Simulation summary

Calculations on a (11-20)-oriented surface of ordered Hg0.5Zn0.5Se0.5Te0.5 (space group #156) (slab thickness = 4.3 Å) with HSE06+D3(BJ) yield a calculated bandgap of 2.78 eV.